Calculated properties

Formula & System & Method & θ_max(Cl–Y–O) [°] \\
\hline
gaseous YCl3(OH2)⁻ & doublet, anion of: aquatrichloroyttrium & ωB97X-D3(BJ) & 177 \\